Formula	System	Functional	Remark	Result
a-InGaZnO$_4$ (cooling rate 3 K/ps)	Ga atom (neighbours O at 1.90, 1.92, 1.97, 1.98 and 1.99 Å; nearest metal Zn at 2.80 Å; 3.74 Å from the defect) at interstitial H (charge 0; as H on metal; nearest metals Zn at 1.7 Å, Ga at 2.2 Å, Ga at 2.7 Å, In at 2.9 Å and Zn at 3.2 Å)	r2SCAN	a learned potential made the glass; this method's Ga and In couplings were 30 to 70% too small in two measured radicals; the isotropic part lacks core polarization; this form is never the stable one in HSE06	isotropic average Tr(A)/3 of the ⁶⁹Ga hyperfine tensor -35.9 MHz; smallest-magnitude principal value of the ⁶⁹Ga hyperfine tensor -34.2 MHz; intermediate-magnitude principal value of the ⁶⁹Ga hyperfine tensor -36.6 MHz; principal value of A(⁶⁹Ga) with the largest magnitude -36.8 MHz
methylated amorphous SiO$_2$ with 2.8 Si-CH$_3$/nm² and 1.4 OH/nm² (model of SiOCH)	GeH4 adsorbed, 10 Pa gas pressure, 1.45 nm² cell	transition-state theory on optB88-vdW//r2SCAN+rVV10	not checked against measurements; one patch of a glass that a learned potential made; the slab may have a lower form	base-10 logarithm of the equilibrium fractional coverage of the intact adsorbate at 250 °C, without reactions -6.5